{"formula": "gray As", "sg": "R-3m", "case": "Si substituting for As, 1 in 54", "xc": "PET-OMAD-S+D3(BJ) (machine-learned potential)", "remark": "doubtful: it relaxed to a cell whose proportions differ from the given one's by over 8%", "ΔE_sub [eV]": 0.04}
{"formula": "AgBr4ClPb2(100) slab", "sg": "C2/m, No. 12", "case": "11.9 Å slab", "xc": "HSE12", "electron affinity χ [eV]": 3.98}
{"formula": "Sb4O5Cl2", "sg": "P21/c", "case": "S substituting for Cl, 1 in 8", "xc": "LDA", "remark": "doubtful: it includes the strain energy of another functional's geometry", "ΔE_sub [eV]": 2.13}
{"formula": "KLaS2", "sg": "R-3m", "case": "Ti substituting for La, 1 in 7", "xc": "r2SCAN", "calculated energy gap between occupied and unoccupied states [eV]": 0.768}
{"formula": "Ta2Nb5Rh", "sg": "I4/mmm", "case": "neutral Ta vacancy, 32-atom cell, from the pure elements", "xc": "HSE06", "remark": "doubtful: it includes the strain energy of another functional's geometry", "E_f [eV]": 3.76}
{"formula": "Ag12SnGeS2O16", "sg": "I-4m2", "xc": "r2SCAN", "mixing enthalpy with respect to I41/amd Ag6GeSO8 and I41/amd Ag6SnSO8 [meV atom⁻¹]": 0.398}
{"formula": "AsN2S2Y6(110) slab", "sg": "C2/m, No. 12", "case": "15.9 Å slab", "xc": "MS-B86bl", "E_vac − E_F [eV]": 2.64}
{"formula": "KTlAu2Te2", "sg": "P-3m1", "case": "(11-20) surface, 4.7 Å film", "xc": "MS0", "remark": "doubtful: it includes the strain energy of another functional's geometry", "γ_surf [J/m^2]": 0.18}
{"formula": "AgAuAl2STe3", "sg": "P1", "xc": "HSE06", "calculated E_g [eV]": 1.59}
{"formula": "HfNiZn11", "sg": "P-1, No. 2", "case": "neutral O_i, 26 atoms per supercell", "xc": "PBEsol", "mean density of states in a window of roughly ±0.4 eV centred on E_F [states/eV per atom]": 0.301}
{"formula": "Mg2PtSr", "sg": "R3m, No. 160", "case": "In_Mg (site 2 of 2), with 25% indium", "xc": "MS-B86bl", "mean density of states in a window of roughly ±0.4 eV centred on E_F [states/eV per atom]": 0.530}
{"formula": "Br6Cu2Ir", "sg": "R-3, No. 148", "xc": "rVV10", "magnetic moment [μB/atom]": 0.11}